{"formula": "Ta2WCo9", "sg": "#164", "xc": "RPBE", "electronic density of states near the Fermi level (within about 0.4 eV) [states/eV per atom]": 0.946}
{"formula": "V3CN2", "sg": "#12", "xc": "BLYP", "electronic density of states near the Fermi level (within about 0.4 eV) [states/eV per atom]": 0.752}
{"formula": "TiTaO4", "sg": "#31", "xc": "DFT-PBE", "electronic density of states near the Fermi level (within about 0.4 eV) [states/eV per atom]": 0.469, "spin polarisation in the vicinity of the Fermi level [%]": 37.44, "maximum site-projected spin moment [μB]": 0.419}
{"formula": "Nb2VN3", "sg": "#187", "case": "+1.2% isotropic strain within the (0001) plane", "xc": "optB88-vdW", "electronic density of states near the Fermi level (within about 0.4 eV) [states/eV per atom]": 0.227}
{"formula": "SnFeGe", "sg": "Ima2", "case": "no spin", "xc": "DFT-PBE", "remark": "doubtful", "electronic density of states near the Fermi level (within about 0.4 eV) [states/eV per atom]": 1.023}
{"formula": "Ta3VS10", "sg": "#99", "case": "cell parameters taken from Ta3NbS10", "xc": "DFT-PBEsol", "electronic density of states near the Fermi level (within about 0.4 eV) [states/eV per atom]": 0.486, "spin polarisation in the vicinity of the Fermi level [%]": 25.05, "maximum site-projected spin moment [μB]": 0.980}
{"formula": "Fe7PdB4", "sg": "Amm2", "case": "at 2.5 GPa", "xc": "optB86b-vdW", "electronic density of states near the Fermi level (within about 0.4 eV) [states/eV per atom]": 0.764, "spin polarisation in the vicinity of the Fermi level [%]": -22.21, "maximum site-projected spin moment [μB]": 2.113}
{"formula": "HfWTi2O8", "sg": "Imm2", "case": "-2.4% uniaxial strain along [010]", "xc": "DFT-PBEsol", "remark": "doubtful: the average over energy may be far from the value at the Fermi level itself, and can even change the other way", "electronic density of states near the Fermi level (within about 0.4 eV) [states/eV per atom]": 0.468, "spin polarisation in the vicinity of the Fermi level [%]": 32.75}
{"formula": "Hf5NbN6", "sg": "P-3m1", "case": "+1% biaxial strain in the (0001) plane, other dimensions held", "xc": "DFT-PBE", "electronic density of states near the Fermi level (within about 0.4 eV) [states/eV per atom]": 0.333, "total energy per atom referenced to zero strain [meV/atom]": 4.265, "⟨σ∥⟩ (tension positive) [GPa]": 6.033}
{"formula": "NbWMo2S8", "sg": "P3m1", "case": "+0.75% biaxial strain in the (0001) plane", "xc": "PBE+D3(BJ)", "remark": "doubtful: the average over energy may be far from the value at the Fermi level itself, and can even change the other way", "electronic density of states near the Fermi level (within about 0.4 eV) [states/eV per atom]": 0.189}
{"formula": "Ru3NiSi8", "sg": "#65", "case": "at 5 gigapascals", "xc": "DFT (r2SCAN)", "electronic density of states near the Fermi level (within about 0.4 eV) [states/eV per atom]": 0.374}
{"formula": "Hf3NbO8", "sg": "#38", "case": "(001) in-plane biaxial strain of +2.25%, no out-of-plane cell relaxation", "xc": "DFT (r2SCAN)", "remark": "doubtful", "electronic density of states near the Fermi level (within about 0.4 eV) [states/eV per atom]": 0.293}
{"formula": "ordered NbMoSe2.5Te1.5", "sg": "#6", "case": "uniaxially strained by -1.6% along [001]", "xc": "DFT (LDA)", "electronic density of states near the Fermi level (within about 0.4 eV) [states/eV per atom]": 0.423}
{"formula": "TiNbCo4", "sg": "Pmma", "xc": "DFT-PBE", "electronic density of states near the Fermi level (within about 0.4 eV) [states/eV per atom]": 1.450, "spin polarisation in the vicinity of the Fermi level [%]": -5.97, "maximum site-projected spin moment [μB]": 0.222}
{"formula": "SrRuO3", "sg": "Pnma", "case": "+2.4% biaxial strain in the (100) plane", "xc": "WC", "electronic density of states near the Fermi level (within about 0.4 eV) [states/eV per atom]": 0.851}
{"formula": "NbVN2", "sg": "#8", "xc": "DFT-PBE", "electronic density of states near the Fermi level (within about 0.4 eV) [states/eV per atom]": 0.186, "ΔE relative to the Pmm2 configuration [meV/atom]": -9.670}
{"formula": "CdMn2O3", "sg": "#12", "case": "treated as non-magnetic", "xc": "DFT-PBEsol", "electronic density of states near the Fermi level (within about 0.4 eV) [states/eV per atom]": 1.051, "energy difference ΔE with respect to the ferromagnetically initialised state [meV per Mn atom]": 505.1}
{"formula": "GaAl2P3", "sg": "#63", "xc": "DFT-PBE", "electronic density of states near the Fermi level (within about 0.4 eV) [states/eV per atom]": 0.218}
{"formula": "Pb3Si4C3Ge4", "sg": "#160", "xc": "DFT (LDA)", "electronic density of states near the Fermi level (within about 0.4 eV) [states/eV per atom]": 0.288}
{"formula": "LuMo6S8", "sg": "#148", "xc": "PW91", "remark": "doubtful", "electronic density of states near the Fermi level (within about 0.4 eV) [states/eV per atom]": 0.275}
{"formula": "Au4Ag5Sn3", "sg": "#156", "xc": "vdW-DF-cx", "electronic density of states near the Fermi level (within about 0.4 eV) [states/eV per atom]": 0.228}
{"formula": "AlBSb2", "sg": "C2/m", "xc": "DFT (r2SCAN)", "electronic density of states near the Fermi level (within about 0.4 eV) [states/eV per atom]": 0.147}
{"formula": "CuAl2Se4", "sg": "#227", "xc": "SCAN", "remark": "doubtful", "electronic density of states near the Fermi level (within about 0.4 eV) [states/eV per atom]": 0.477}
{"formula": "Ta4BC", "sg": "#124", "xc": "DFT-PBEsol", "electronic density of states near the Fermi level (within about 0.4 eV) [states/eV per atom]": 0.433, "ΔE relative to the I422 configuration [meV/atom]": -14.25}